Simulation summary

CuGa2AsS2 (I-4m2) / PET-OMAD-S (machine-learned potential) / atomic volume 19.7 A^3/atom
La2Ni3Ge (P-6m2), -1% biaxial strain in the (0001) plane / MACE-MPA-0 (machine-learned potential) / atomic volume 20.2 A^3/atom
monoclinic magnesium metastannate (C2/m) / rigid-ion Morse (force field) / atomic volume 12.0 A^3/atom
tetragonal ScPd₅S (P4/mmm) / SevenNet-l3i5 (machine-learned potential) / atomic volume 16.1 A^3/atom